With PBEsol, we obtain for the Sn_Cr defect (site 1 of 2) in ZrTi2Cr2N5 [R3m] (sublattice concentration 1/8) a lattice constant a of 3.038 Å, a lattice constant c of 36.38 Å, a mean distance from the doped site to its 6 nearest neighbours of 2.158 Å and a change in volume per atom of 2.363 %.
With PBEsol, we obtain for the (111) surface of L12 Au3Ni [Pm-3m] (11.5 Å film) (remark: doubtful) a density of states within about 0.2 eV of the Fermi level of 0.729 states/eV per atom.
Calculations on a (11-20)-oriented InGa2SbAs2 surface [P3m1] (8.6 Å thin film) with LDA yield an ionization energy of 4.92 eV.
Calculations on the V_P^0 defect (next to 3 Be and 1 Ge) in BeGeAsP [Pm] (32-atom cell, chemical potentials of the pure elements) with PBEsol (remark: doubtful: it includes the strain energy of another functional's geometry) yield a defect formation energy of 1.98 eV.